{"compound": "Mo2GeSi3", "space_group": "P4mm, no. 99", "method": "DFT (PBEsol)", "enthalpy of formation [eV/atom]": -0.50}